When monoclinic LaBSe3 in P21/c, monoclinic is calculated with r2SCAN meta-GGA, the electrons per atom (filled shells, La 5d) is 1.7, the electrons per atom (filled shells, La 4f) is 0.2, the band centre from the valence band top (filled shells, La 4f) is -1.67 eV, the electrons per atom (filled shells, B 2p) is 2.3, the electrons per atom (filled shells, Se 4p) is 4.3 and the band centre from the valence band top (filled shells, Se 4p) is -2.66 eV. When tetragonal CoNiPt2 in P4/mmm, tetragonal is calculated with r2SCAN meta-GGA, the sizes of spin moments (with spin-orbit coupling, Co) is 2.21 μB, the sizes of spin moments (with spin-orbit coupling, Ni) is 0.98 μB, the sizes of spin moments (with spin-orbit coupling, Pt) is 0.40 μB and the net spin moment (with spin-orbit coupling) is 3.79 μB per formula unit. When tetragonal TiPt12Ga3 in P4/mmm, tetragonal is calculated with r2SCAN meta-GGA, the volume is 15 Å³ per atom. When orthorhombic LiRuO4 in Cmcm, orthorhombic is calculated with r2SCAN meta-GGA, the volume is 13 Å³ per atom. When monoclinic Ca8Pd2Zn in Cm, monoclinic is calculated with r2SCAN meta-GGA, the field gradient Vzz (Pd) is -4.91 ×10²¹ V/m², the field gradient's asymmetry (Pd) is 0.35, the quadrupole coupling size (Pd) is 78.4 MHz, the highest NQR line (Pd) is 23.0 MHz, the field gradient Vzz (Zn) is -1.13 ×10²¹ V/m² and the field gradient's asymmetry (Zn) is 0.38. We ran r2SCAN+rVV10 on tetragonal Ba7PdBi2O2 in I4/mmm, tetragonal and found that its site moments (Pd) is 0.05 μB. When tetragonal Mg2Pd5ZnSi2 in P4/mbm, tetragonal is calculated with r2SCAN meta-GGA, the plasma frequency is 4.32 eV, the rms Fermi velocity is 5.24 ×10⁵ m/s, the resistivity times mean free path is 15.0 ×10⁻¹⁶ Ω m², the lowest plasma frequency is 3.68 eV, the highest plasma frequency is 5.37 eV and the resistivity times mean free path along best axis is 10.9 ×10⁻¹⁶ Ω m². We ran r2SCAN+rVV10 shifted to the HSE06 gap on rhombohedral Cs3Sc3ZrS8 in R-3m, rhombohedral and found that its calculated onset above band gap is 0.42 eV, its onset of direct absorption at 10 per μm is 3.35 eV, its direct absorption at 589 nm is 0.00 per μm and its efficiency of an ideal solar cell 0.5 μm thick by direct absorption is 7.3 %.